Simulation summary

- SrNi5Sn2 [Immm]: r2SCAN unscreened Drude plasma frequency ħω_p 3.45 eV, smallest principal Drude plasma energy ħω_p 3.21 eV, lowest plasmon excitation energy 13.53 eV, LSPR quality factor −ε′/ε″ (λ = 633 nm) 0.52, solar absorptance of an opaque sample 38 %, luminous transmittance of a 10 nm thick film 36 %
- V4NiGa [Cmmm]: r2SCAN unsigned quadrupole coupling constant (QCC) of Ga 24.6 MHz, position of the highest-frequency peak in the gallium NQR spectrum 13.6 MHz
- C₁₀H₁₀BCl₃CuF₄N₂S₂ [P1̄]: r2SCAN+rVV10 average Bader volume per Cl atom 28.7 Å3, average Bader volume per F atom 16.1 Å3
- BaMgIn11 [C2/m]: r2SCAN mean atoms-in-molecules (AIM) charge on Ba 1.27 e, mean atoms-in-molecules (AIM) charge on Mg 1.46 e, mean atoms-in-molecules (AIM) charge on In -0.25 e